Task: estimate the DFT-PBEsol result for Co₆Ag₂FeNi (#38).
Answer: density 9.472 g/cm³, mean distance to the nearest neighbour 2.454 Å, lattice constant a 3.991 Å, lattice constant b 2.570 Å, lattice constant c 23.38 Å and mean distance from the Ag site to its 12 nearest neighbours 2.798 Å

Q: What does HSE06+BSE give for C₃H₇PO₂ (#2) (at 1 GPa)?
A: The binding energy of the lowest direct exciton is 2.822 eV, the energy of the lowest bright exciton is 4.113 eV and the refractive index at 589 nm with excitons is 1.796.

Q: What does DFT (LDA) give for ordered Cs₀.₅Na₀.₅O (#15) (remark: doubtful: it includes the strain energy of another functional's geometry)?
A: The energy of formation is -1.35 eV per atom.

Task: estimate the DFT-r2SCAN result for K₂AgMnBr₆ (#12) (AFM stacking of FM (110) layers).
Answer: volume 29.9 Å³ per atom

Q: What does DFT-r2SCAN give for copper aluminum ditelluride (CuAlTe₂) (#84)?
A: The elastic constant C13 is 2.98 GPa, the elastic constant C33 is 30.53 GPa, the elastic constant C44 is 2.47 GPa and the Poisson's ratio (Hill average) is 0.281.

Q: What does DFT-r2SCAN give for SrGeOSe₂ (#19)?
A: The energy of formation is -1.64 eV per atom.

Q: What does MS-PBEl give for MoCo₄Al₅ (#123) (biaxially strained by -3% in the (100) plane, cell otherwise fixed)?
A: The calculated band gap is 0.00 eV.

Q: What does SevenNet-0 (machine-learned potential) give for Sc₆Sn₂C (#164)?
A: The bulk modulus is 73 GPa.

Q: What does r²SCAN-L give for Ca₂Mg₃Cu₂ (#12)?
A: The density of states within about 0.2 eV of the Fermi level is 0.490 states/eV per atom.

Q: What does DD-r²SCANH give for Ga4AlP5 (I-4m2) (at 4.5 GPa) (remark: doubtful)?
A: The refractive index at 193 nm is 2.155.

Task: estimate the optB88-vdW result for ZrSnSe₂Te₂ (#10) (remark: doubtful: it includes the strain energy of another functional's geometry).
Answer: energy of formation -0.65 eV per atom

Task: estimate the DFT-PBEsol result for MgCdZn4Te6 (P3m1).
Answer: calculated band gap 0.94 eV

Task: estimate the HSE06+D3 result for argon (Ar) (#229) (at 2 GPa).
Answer: volume 31.3 Å³ per atom

Q: What does r²SCAN+SOC give for HfPd₆Al (#65) (P4/mmm ordering)?
A: The calculated band gap is 0.00 eV.

Q: What does MGGAC give for ordered W₀.₅Mo₀.₅IrNi₂ (#38)?
A: The density of states within about 0.2 eV of the Fermi level is 0.793 states/eV per atom.

Task: estimate the GLLB-SC result for a nanosheet of B₂NP.
Answer: calculated band gap 3.30 eV

Q: What does DFT-HSE06 give for TaPd₉Ga₂ (#123)?
A: The density of states within about 0.4 eV of the Fermi level is 0.286 states/eV per atom.

Task: estimate the DFT-PBEsol result for ScPbIO₆ (#149) (lattice parameters set to GaPbIO₆ values).
Answer: shear modulus (Hill average) 36.33 GPa, Young's modulus (Hill average) 98.95 GPa, elastic constant C11 209.0 GPa, elastic constant C12 138.8 GPa and elastic constant C13 80.89 GPa

Task: estimate the rev-vdW-DF2 result for TiNAt (#59).
Answer: volume 21.9 Å³ per atom

Task: estimate the DFT-r2SCAN result for Ca₂SnSe₄ (#65).
Answer: volume 28.8 Å³ per atom

Q: What does DFT (LDA) give for 4Hb-TaS2 (P63/mmc) (-1.5% uniaxial strain along [1-100])?
A: The density of states within about 0.4 eV of the Fermi level is 0.519 states/eV per atom.

Q: What does DFT-PBEsol give for Ga4Al2As3Sb3 (P3m1) (+3% biaxial strain in the (0001) plane)?
A: The energy relative to the unstrained cell is 16.99 meV/atom and the mean in-plane stress, positive in tension is 3.384 GPa.

Q: What does DFT-r2SCAN give for Zn₃SnSeTe₃ (#160)?
A: The energy of formation is -0.29 eV per atom.

Task: estimate the DFT-HSE06 result for manganese pyrophosphate (Mn₂P₂O₇) (#14).
Answer: net moment 0.91 μB per atom

Task: estimate the DFT-r2SCAN result for UCo₂Si₂ (#69).
Answer: net moment 0.27 μB per atom

Task: estimate the DFT-PBEsol result for AuSbSn (R-3m).
Answer: reflectance at 589 nm 74.06 %, refractive index at 589 nm 2.015, extinction coefficient at 589 nm 4.688, refractive index at 193 nm 0.738 and extinction coefficient at 193 nm 2.021

Task: estimate the DFT-HSE06 result for Rb₂HgSnSe₄ (#121).
Answer: calculated smallest direct gap 2.448 eV and hole mass (harmonic mean over directions) 0.774 m_e

Task: estimate the DFT-r2SCAN result for Ba₄NiAgO₈ (#65).
Answer: density of states within about 0.4 eV of the Fermi level 0.615 states/eV per atom, spin polarisation near the Fermi level -27.45 % and largest spin moment on one atom 0.265 μB

Task: estimate the DFT-PBEsol result for stillwellite-type lead borophosphate (biaxially strained by +2.4% in the (101̄0) plane).
Answer: median energy of the optical transitions 8.780 eV, energy relative to the unstrained cell 7.602 meV/atom and mean in-plane stress, positive in tension 4.315 GPa

Task: estimate the MACE-MPA-0 (machine-learned potential) result for Ta₂In₃ (#83) (remark: without LO-TO splitting).
Answer: top optical phonon 161 cm⁻¹

Task: estimate the DFT-r2SCAN result for Mn₃PtN (#115).
Answer: calculated band gap 0.00 eV

Task: estimate the WC result for ScInAl₂O₆ (#8).
Answer: calculated smallest direct gap 3.019 eV